{"compound": "HfVAu₄", "space_group": "P4/mmm, no. 123", "method": "r²SCAN", "states at the Fermi level per eV per atom of its element (Hf 5d)": 0.72, "states at the Fermi level per eV per atom of its element (V 3d)": 0.73, "states at the Fermi level per eV per atom of its element (Au 5d)": 0.070}
{"compound": "MgPd₈Sb₂", "space_group": "Immm, no. 71", "method": "r²SCAN", "states at the Fermi level per eV per atom of its element (Pd 4d)": 0.20, "states at the Fermi level per eV per atom of its element (Sb 5s)": 0.053, "states at the Fermi level per eV per atom of its element (Sb 5p)": 0.37}
{"compound": "CrTa₂Se₆", "space_group": "C2/m, no. 12", "method": "r²SCAN+rVV10", "states at the Fermi level per eV per atom of its element (Cr 3d)": 0.19, "states at the Fermi level per eV per atom of its element (Ta 5d)": 0.72, "states at the Fermi level per eV per atom of its element (Se 4p)": 0.11}
{"compound": "Mn6SbO12", "space_group": "R-3", "method": "r²SCAN+U", "states at the Fermi level per eV per atom of its element (Mn 3d)": 0.23, "states at the Fermi level per eV per atom of its element (Sb 5s)": 0.002, "states at the Fermi level per eV per atom of its element (Sb 5p)": 0.013, "states at the Fermi level per eV per atom of its element (O 2p)": 0.19}
{"compound": "CrV2Se6", "space_group": "C2/m", "method": "r²SCAN+rVV10", "states at the Fermi level per eV per atom of its element (Cr 3d)": 0.32, "states at the Fermi level per eV per atom of its element (V 3d)": 0.82, "states at the Fermi level per eV per atom of its element (Se 4p)": 0.18}
{"compound": "CaAlSn₂", "space_group": "I4/mmm, no. 139", "method": "r²SCAN", "states at the Fermi level per eV per atom of its element (Ca 3d)": 0.24, "states at the Fermi level per eV per atom of its element (Al 3p)": 0.072, "states at the Fermi level per eV per atom of its element (Sn 5s)": 0.033, "states at the Fermi level per eV per atom of its element (Sn 5p)": 0.36}
{"compound": "V₇Au", "space_group": "Pm3̄, no. 200", "method": "r²SCAN", "states at the Fermi level per eV per atom of its element (V 3d)": 1.22, "states at the Fermi level per eV per atom of its element (Au 5d)": 0.21}
{"compound": "Mn₃Pt₁₂In", "space_group": "P4/mmm, no. 123", "method": "r²SCAN", "states at the Fermi level per eV per atom of its element (Mn 3d)": 0.19, "states at the Fermi level per eV per atom of its element (Pt 5d)": 0.82, "states at the Fermi level per eV per atom of its element (In 5s)": 0.11, "states at the Fermi level per eV per atom of its element (In 5p)": 0.099}